Simulation summary

[transition-state theory on optB88-vdW//r²SCAN+rVV10 (no better than guessing on published processes)] bare Co(0001) as against amorphous SiO₂ with 4.1 × 10¹⁴ OH/cm², initial uptake of WF6 with no inhibitor, partial pressure of the precursor: 10 Pa (remark: r2SCAN+rVV10 missed its lab check on sticking probabilities; first steps on ideal surfaces, not a film's selectivity; one patch of a glass that a learned potential made; the limits are for a further step that takes 1 s or no time; the slab has a lower form; this approach missed its lab check on selectivity; uptake on Co(0001) may be too high): lower bound on the orders of magnitude by which uptake is faster on Co(0001) than on SiO₂ at 250 °C = -5.3, lower bound on the orders of magnitude by which uptake is faster on Co(0001) than on SiO₂ at 400 °C = -6.7, lower bound on the orders of magnitude by which uptake is faster on Co(0001) than on SiO₂ at 550 °C = -7.6, upper limit of log10 of the uptake rate on Co(0001) over that on SiO₂ at 250 °C = 4.2, upper limit of log10 of the uptake rate on Co(0001) over that on SiO₂ at 400 °C = 3.5, upper limit of log10 of the uptake rate on Co(0001) over that on SiO₂ at 550 °C = 3.1